Calculated properties

With DFT-HSE06, we obtain for a (210)-oriented surface of ordered Cd₀.₂₅Zn₀.₇₅Te [P-43m] (terminated by half a layer of CdZn over Te, from the bulk band edges) an electron affinity of 3.62 eV.

With DFT-r2SCAN, we obtain for the (100) surface of Sc4CN [P2/m] (ending in 2 Sc over CN) a surface energy of 1.17 J/m2.